Calculated properties

| Compound | Symmetry | System | Theory | Remark | Result |
|---|---|---|---|---|---|
| CaMgP2Se6 | - | neutral Mg-on-P antisite in a sheet, 30-atom cell | GGA-PBEsol | - | thickness t measured between outermost atomic centres 3.650 Å; average outward breathing displacement of the defect's nearest neighbours 0.321 Å; largest displacement of a host atom 0.436 Å |
| La$_4$Ag$_3$Au | Pm | - | GGA-PBEsol | - | average DOS within approximately ±0.4 eV of the Fermi level 0.956 states/eV per atom; formation energy referenced to the Pnma phases of LaAu and LaAg -2.658 meV per atom |
| MgHf$_2$In$_3$ | Cmmm | - | r²SCAN | - | atomic volume 21.3 Å^3/atom |
| Mg$_3$RuPd$_2$Sn$_3$ | P-62m | Ga at the Sn position (Ga$_\text{Sn}$), 1 in 9 | TM | - | average DOS within approximately ±0.4 eV of the Fermi level 0.421 states/eV per atom |
| LaRhBN | P4/nmm | - | GGA-PBEsol | - | bulk elastic modulus 181 GPa |
| Cd2Hg3S3Se2 | Imm2 | (010) surface, 8.5 Å film | HSE | - | calculated direct band gap 1.613 eV |
| AuTlBr$_4$ | C2/m | atomically thin sheet, 1 layer | HISS+SOC | - | valence band maximum below the vacuum level 7.48 eV |
| Rh$_3$AuZn$_4$ | Pmmm | Cd at the Au position (Cd$_\text{Au}$), 1 in 4 | GGA-PBEsol | - | ΔE$_{sub}$ 0.50 eV |
| RbAg$_3$Se$_2$ | C2/m | - | r2SCAN+SOC | doubtful: it includes the strain energy of another functional's geometry | ΔH$_f$ -0.52 eV atom⁻¹ |
| La$_2$C$_2$N$_4$O | C2/c | Br at the O position (Br$_\text{O}$), 1 in 6 | HSE | - | cell length a 13.71 Å; b-axis length 6.245 Å; c 6.334 Å; avg. dopant–NN distance (4 neighbors) 2.906 Å; per-atom volume change ΔV/V$_0$ 4.029 % |
| CdSn$_7$O$_8$ | Pmm2 | atomically thin sheet, 2 layers | DFT-LDA | - | energy of cleavage 0.63 J m-2 |
| MgIn$_2$ | I4/mmm | neutral Mg-on-In antisite (Mg$_\text{In}$), 27-atom cell | AM05 | - | average DOS within approximately ±0.4 eV of the Fermi level 0.433 states/eV per atom |
| MnNiP | P4/nmm | - | GGA-PBEsol | - | bulk elastic modulus 212 GPa |
| antiperovskite Ca$_3$SnO | - | Bi at the Sn position (Bi$_\text{Sn}$), 25% Bi | r2SCAN+D3(BJ)-ATM | - | calculated largest eigenvalue gap in the neighborhood of the Fermi level 0.272 eV; calculated HOMO-LUMO energy gap ΔE$_{HL}$ 0.000 eV |
| (001)-oriented Sb$_5$Se$_8$ surface | F-43m | 11.7 Å film | MACE-MPA-0 (machine-learned potential) | - | surface energy 0.08 J m-2 |
| (100)-oriented CaTi$_2$WO$_8$ surface | C2/m | 3.5 Å film | GGA-PBEsol | - | valence band maximum below the vacuum level 4.92 eV |
| CaPdCuGa | R3m | - | r2SCAN+SOC | doubtful: it includes the strain energy of another functional's geometry | ΔH$_f$ -0.51 eV atom⁻¹ |
| Ag$_3$Cu$_2$ | P4/mmm | Cd at the Ag position (Cd$_\text{Ag}$) (next to 12 Ag), 1 in 24 | r²SCAN | - | cell length a 2.849 Å; c 18.51 Å; avg. dopant–NN distance (12 neighbors) 2.912 Å; per-atom volume change ΔV/V$_0$ 0.408 % |
| MgZnSiO$_4$ | Pmc2$_1$ | neutral Si vacancy (V$_\text{Si}$), 28-atom cell | r²SCAN | - | total magnetic moment per cell 4 μB; maximum local spin moment 0.691 μB |
| Zr4S5SeTe2 | Pm | sheet, 1 layer | HSE06+D3(BJ) | doubtful: this k-mesh is coarse for a metal | CBM depth below vacuum 4.92 eV |
| Hf2MnB2 | P4/mbm | (101) surface, 5.8 Å film | GGA-PBEsol | - | mean NN distance 2.114 Å; geometric slab thickness excluding atomic radii 5.090 Å; smallest interatomic separation 1.714 Å |
| SnGe4 | I41/a | (101) surface, 9.9 Å film, hydrogen-capped | PBEsol+D3(BJ) | - | valence band maximum below the vacuum level 4.54 eV |
| (001)-oriented TaRhP surface | Pnma | 14.3 Å film | HISS | - | average DOS within approximately ±0.2 eV of the Fermi level 0.517 states/eV per atom |
| (100)-oriented MgAg$_2$SiS$_4$ surface | I-42m | 8.2 Å film | HSEsol | - | valence band maximum below the vacuum level 6.29 eV |